Calculated properties

1. fluorinated wurtzite ZnO(10-10), with 11.9 F per nm², surface Zn atom (bonded to 3 O, and to F of the adsorbate; 2.6 Å below the adsorbate-free surface's top heavy atom) beside reacted HF (split into F (on Zn) and H (on O)), coverage 0.75 per nm²: r2SCAN ΔSCF on r2SCAN+rVV10 geometries (remark: its lab check passed, but had no case like this; the surface is metastable, as it has a lower form; its calibration, in a metal, may not carry over; other products may be lower) Zn 2p3/2 binding energy (referenced to the vacuum level of the adsorbate-free surface, calibrated to one measured line) 1027.99 eV
2. polar Pca2₁ phase of HfO2 with 12.5 cat.% Gd and compensating vacancies on 3.12% of O sites, (111) film, -2% biaxial strain, Hf28Gd4O62 SQS cell, homogeneous polarization switching via Pbcm with O crossing the cation planes: r²SCAN (remark: not checked against measurements) energy barrier for polarization reversal 188.4 meV per formula unit, energy of the polarization-reversed state with respect to the starting state, for a fixed dopant arrangement 29.1 meV per formula unit, spontaneous polarization P_s (half the switched charge along c) 72.2 μC/cm²
3. Si–Cl bond rupture by F⁻(aq) in the post-halogen-etch silicon model cluster Si(SiH3)3–Cl, A-type (associative) path, +1 explicit H2O, 1 M etchant: PBE0-D3(BJ)/SMD//B3LYP-D4 (remark: this method missed its lab check; rough, as its top isn't a saddle; with so few waters the barrier may be far off) maximum Gibbs energy rise from the reactants or any minimum to a later transition state at 25 °C 28.1 kJ/mol, log10 of the pseudo-first-order Eyring rate constant per bond in s⁻¹ at 25 °C and 1 mol/L etchant 7.9
4. Co diffusion along the (10-11)[1-210] symmetric tilt grain boundary in hcp Ru: RPBE (remark: the same calculation in r2SCAN missed its lab check) energy of substitutional Co above the most favourable Co configuration there 0.00 eV, substitutional cobalt–ruthenium vacancy pair energy relative to the most stable cobalt state there 1.90 eV, relative stability of the Co interstitial/interstitialcy (energy above the lowest-energy Co state there) 3.88 eV
5. pristine β-Si3N4(0001), C atom (bonded to 2 H and 2 C; C-C 1.49 to 1.53 Å) of intact adsorbed Ru(EtCp)2, at a coverage of 0.67/nm²: HSE06 ΔSCF on r2SCAN+rVV10 geometries (remark: its lab check passed, but had no case like this; the surface is metastable, as it has a lower form; partly dissociated, with a bond stretched by over 18%) C 1s binding energy (referenced to the vacuum level of the adsorbate-free surface, calibrated to one measured line) 290.83 eV
6. heavily oxygen-doped BAs (F-43m, 2.3×10²¹ dopant atoms/cm³ on 6.25% of the arsenic sites), host at its undoped r2SCAN lattice constants, regularly spaced neutral dopants with local mm2 symmetry, without spin-orbit effects: HSE06 on r2SCAN geometries (remark: not checked against measurements; the conduction band edge is ill-defined) shift due to doping of the lowest-lying minority-spin state of the split conduction band minimum (CBM) -0.403 eV, spectral weight of the lowest component of the split conduction band minimum in the minority-spin channel 37 %, minority-spin CB edge shift (doped − undoped), second-lowest split level 0.372 eV, spectral weight of the second-lowest CBM-derived level (minority spin) 8 %, minority-spin ΔE_CB of the third-lowest split conduction band edge level on doping 0.642 eV, SW of the third-lowest conduction-band-edge sublevel, minority spin 44 %
7. RhAl (space group Pm-3m), silver diffusing by the vacancy mechanism, on the Al sublattice, in a pair with one Al vacancy: r²SCAN Bader charge of Ag in the lowest-energy configuration -0.11 e, local magnetic moment on Ag in the most stable configuration 0 μB, relaxation volume in the lowest-energy state -1.6 Å³, shortest Ag-Rh distance in the lowest-energy state 2.66 Å, shortest Ag-Al distance in the lowest-energy state 2.93 Å
8. baddeleyite (ZrO2), nitrogen–chlorine defect pair (N_O–Cl_O), charge +3, spin 1/2, on the O site with 3 Zr at a mean 2.09 Å and the O site with 3 Zr at a mean 2.09 Å, about C1 symmetry, nucleus: Zr with 7 O at 2.07 to 2.29 Å, 3.02 Å from the atom with the most spin: PBEsol on HSE06 geometries ⁹¹Zr quadrupole coupling constant C_Q -41.1 MHz, net spin within the atom's Voronoi cell 0.009 electrons
9. (101) face of α-cristobalite (SiO2) bearing 4.9 single silanols (≡Si–OH) per square nanometre, reaction O-As(NMe2)2* + H2O → O-As(NMe2)(OH)* + HNMe2 (co-reactant's ligand exchange; following O-H* + As(NMe2)3 → O-As(NMe2)2* + HNMe2; the grafted As is bonded to one O of the surface), 1.63 nm² supercell: HSE06-D3(BJ)//r2SCAN+rVV10 with a ωB97M-V cluster correction (remark: not checked against measurements; includes a rearrangement after desorption) energy of desorption of the volatile reaction product -0.38 eV
10. hydrogenated amorphous silicon carbide (a-SiC:H, 42 at.% H, Si40C44H60 cell), reaction Si-H + HBr → Si-Br + H2 of one molecule with one Si-H bond, cleavage of one 1.49 Å bond chosen for a low-lying product, between an attacked Si bonded to 1 H and 3 C and a leaving H bonded to 1 Si: rev-vdW-DF2 on r2SCAN+rVV10 geometries (remark: not checked against measurements; the glass is a bond-switching model) ΔE(free molecule + empty glass → pre-reaction complex) 0.30 eV
11. N on O's site with added H near the interface of amorphous HfO2 on amorphous In2O3, 0.6 Å into the amorphous In2O3 from interface 1: HSE (remark: one site in one model; includes a wider rearrangement of the stack; a lower state of another sort isn't counted; the passivant doesn't stay bonded at the defect; an unsure charge correction; its depth differs with its charge; not checked against measurements) ΔE_pass relative to H2 molecules, E_F at mid-gap of a-In2O3 (negative = exothermic) -2.14 eV
12. reaction Al(C2H5)* + H* → Al* + C2H6* on Al-terminated D023-ZrAl3(110): rev-vdW-DF2 (remark: this method puts whole depositions too far uphill) energy of reaction with all species adsorbed separately -0.05 eV